First-principles data

RPBE run on single In adatom at a densely packed step edge of Rh(100) (remark: the same calculation in r2SCAN+rVV10 missed its lab check on barriers) finished: upper-terrace diffusion barrier (hopping) = 0.403 eV, diffusion barrier for hopping along the lower step edge = 0.317 eV, step-edge crossing barrier for a downward hop, referenced to the adatom at the upper edge = 0.580 eV, Ehrlich-Schwoebel (ES) barrier, hopping mechanism, as descent saddle minus terrace saddle = 0.242 eV
RPBE run on single Mn adatom at a densely packed step edge of Au(100) (remark: the same calculation in r2SCAN+rVV10 missed its lab check on barriers) finished: upper-terrace diffusion barrier (hopping) = 0.731 eV, diffusion barrier for hopping along the lower step edge = 0.460 eV, step-edge crossing barrier for a downward hop, referenced to the adatom at the upper edge = 0.854 eV, Ehrlich-Schwoebel (ES) barrier, hopping mechanism, as descent saddle minus terrace saddle = 0.159 eV, descent saddle-point energy for the exchange mechanism, relative to the upper-edge adsorption site = 0.112 eV, ESB for descent by exchange (descent transition state relative to terrace transition state) = -0.582 eV